First-principles data

compound & symmetry & case & functional & remark & result \\
\hline
hexagonal MoTe2 & P-6m2 & free-standing 2D crystal, 1 layer & PBEsol+DMFT & - & largest lasting moment of a d shell in the paramagnet 0.000 μB; largest instantaneous moment of a d shell 1.785 μB \\
Ir8Rh2Co & C2/m & (100) surface, 13.2 Å film & PBEsol+DMFT & - & largest lasting moment of a d shell in the paramagnet 0.559 μB; largest instantaneous moment of a d shell 1.590 μB; mass enhancement of the quasiparticles 1.198 \\
rhombohedral GeSb2Te4 & R3m & Pd(Sb) (site 2 of 2), 1 in 8 & PBEsol+DMFT & - & largest lasting moment of a d shell in the paramagnet 0.074 μB; largest instantaneous moment of a d shell 0.560 μB \\
tetragonal CaLaCo4P4 & P4/mmm & neutral B(i), 40-atom cell & PBEsol+DMFT & - & largest lasting moment of a d shell in the paramagnet 0.333 μB; largest instantaneous moment of a d shell 1.394 μB \\
monoclinic TiPt2Zn2 & C2/m & - & PBEsol+DMFT & - & largest lasting moment of a d shell in the paramagnet 0.217 μB; largest instantaneous moment of a d shell 1.623 μB; mass enhancement of the quasiparticles 1.150 \\
cubic MgRh2 & Fd-3m & Pb(Mg), 25% Pb & PBEsol+DMFT & - & largest lasting moment of a d shell in the paramagnet 0.113 μB; largest instantaneous moment of a d shell 1.212 μB \\
tetragonal FeMoO4Cl & P4/nmm & free-standing 2D crystal, 1 layer & PBEsol+DMFT & not the ground state & largest lasting moment of a d shell in the paramagnet 4.641 μB; largest instantaneous moment of a d shell 4.677 μB \\
VWFe2 & P4/mmm & (110) surface, 3.9 Å film & PBEsol+DMFT & - & largest lasting moment of a d shell in the paramagnet 0.463 μB; largest instantaneous moment of a d shell 1.891 μB; mass enhancement of the quasiparticles 1.515 \\
trigonal MnS2O6F2 & P-3 & - & PBEsol+DMFT & - & largest lasting moment of a d shell in the paramagnet 4.859 μB; largest instantaneous moment of a d shell 4.873 μB \\
VPd5As & P4/mmm & - & PBEsol+DMFT & - & largest lasting moment of a d shell in the paramagnet 2.334 μB; largest instantaneous moment of a d shell 2.742 μB \\
cubic NbC & - & - & PBEsol+DMFT & - & largest lasting moment of a d shell in the paramagnet 0.054 μB; largest instantaneous moment of a d shell 1.654 μB \\
Heusler Co2MnGa & - & Ge(Ga), 1 in 8 & PBEsol+DMFT & - & largest lasting moment of a d shell in the paramagnet 3.351 μB; largest instantaneous moment of a d shell 3.549 μB \\
tetragonal FeGe2 & I4/mcm & - & PBEsol+DMFT & - & largest lasting moment of a d shell in the paramagnet 0.919 μB; largest instantaneous moment of a d shell 1.891 μB \\
karelianite (V2O3) & - & - & PBEsol+DMFT & - & largest lasting moment of a d shell in the paramagnet 1.617 μB; largest instantaneous moment of a d shell 2.059 μB; mass enhancement of the quasiparticles 4.831 \\
monoclinic MnFe3Co & Cm & (010) slab, 3.9 Å film & PBEsol+DMFT & - & largest lasting moment of a d shell in the paramagnet 3.375 μB; largest instantaneous moment of a d shell 3.569 μB \\
C14 TaCo2 & P63/mmc & Hf(Co) (site 1 of 2), 1 in 24 & PBEsol+DMFT & - & largest lasting moment of a d shell in the paramagnet 0.423 μB; largest instantaneous moment of a d shell 1.517 μB \\
hexagonal Zr3PtPd2Zn3 & P-62m & - & PBEsol+DMFT & - & largest lasting moment of a d shell in the paramagnet 0.023 μB; largest instantaneous moment of a d shell 0.785 μB; mass enhancement of the quasiparticles 1.002 \\
Fe2Co2Al & R-3m & (0001) surface, 4.1 Å film & PBEsol+DMFT & - & largest lasting moment of a d shell in the paramagnet 2.667 μB; largest instantaneous moment of a d shell 2.825 μB \\
orthorhombic Ta3Nb2Fe & Cmmm & (010) slab, 13.5 Å film & PBEsol+DMFT & - & largest lasting moment of a d shell in the paramagnet 0.613 μB; largest instantaneous moment of a d shell 1.923 μB; mass enhancement of the quasiparticles 1.255 \\
L12 Mn3Sb & Pm-3m & (111) surface, 4.3 Å film & PBEsol+DMFT & - & largest lasting moment of a d shell in the paramagnet 3.528 μB; largest instantaneous moment of a d shell 3.671 μB \\
monoclinic Fe8Co2Si & C2/m & (100) slab, 6.9 Å film & PBEsol+DMFT & - & largest lasting moment of a d shell in the paramagnet 2.439 μB; largest instantaneous moment of a d shell 2.696 μB \\
orthorhombic Fe3B4 & Immm & - & PBEsol+DMFT & - & largest lasting moment of a d shell in the paramagnet 0.759 μB; largest instantaneous moment of a d shell 1.815 μB; mass enhancement of the quasiparticles 2.354 \\
tetragonal Ti2Al5 & I4/mmm & neutral Al(Ti), 35-atom cell & PBEsol+DMFT & - & largest lasting moment of a d shell in the paramagnet 0.236 μB; largest instantaneous moment of a d shell 1.666 μB \\
FeAlF6 & P-31c & - & PBEsol+DMFT & - & largest lasting moment of a d shell in the paramagnet 4.813 μB; largest instantaneous moment of a d shell 4.831 μB \\
tetragonal BaLaMn2S5 & P4/mmm & P(S) (site 2 of 2), 1 in 20 & PBEsol+DMFT & not the ground state & largest lasting moment of a d shell in the paramagnet 4.091 μB; largest instantaneous moment of a d shell 4.185 μB \\
orthorhombic La3FeC3 & Cmcm & (010) slab, 10.6 Å film & PBEsol+DMFT & - & largest lasting moment of a d shell in the paramagnet 0.740 μB; largest instantaneous moment of a d shell 1.829 μB; mass enhancement of the quasiparticles 1.397 \\
orthorhombic Cu2MnGeSe4 & Pmn21 & - & PBEsol+DMFT & - & largest lasting moment of a d shell in the paramagnet 4.793 μB; largest instantaneous moment of a d shell 4.816 μB \\
tetragonal Ba2Ag2CoO2Se2 & I4/mmm & (100) slab, 6.0 Å film & PBEsol+DMFT & - & largest lasting moment of a d shell in the paramagnet 2.730 μB; largest instantaneous moment of a d shell 2.779 μB \\
monoclinic FeSO4F & C2/c & Ti(Fe), 1 in 4 & PBEsol+DMFT & not the ground state & largest lasting moment of a d shell in the paramagnet 4.796 μB; largest instantaneous moment of a d shell 4.815 μB \\
orthorhombic FeB & Cmcm & Co(Fe), 1 in 12 & PBEsol+DMFT & - & largest lasting moment of a d shell in the paramagnet 1.126 μB; largest instantaneous moment of a d shell 1.960 μB \\
orthorhombic Ru5Ni3Ir3Co & Imm2 & - & PBEsol+DMFT & - & largest lasting moment of a d shell in the paramagnet 0.709 μB; largest instantaneous moment of a d shell 1.626 μB; mass enhancement of the quasiparticles 1.431 \\
orthorhombic Ca2TiNi3As4 & C222 & Si(As) (site 3 of 3), 1 in 12 & PBEsol+DMFT & - & largest lasting moment of a d shell in the paramagnet 0.165 μB; largest instantaneous moment of a d shell 1.645 μB \\